TiSn3S3Se5 (P3m1) by HSE03 => computed band gap 0.83 eV